DFT results

Formula & Case & Method & WF [eV] \\
\hline
iron(II) bromide & two-dimensional crystal, parallel bilayer, Br-on-Fe stacking & PBE & 5.1 \\
PtTe2 & sheet, two layers, turned 180°, Te over Pt & PBE+D3(BJ) & 4.2 \\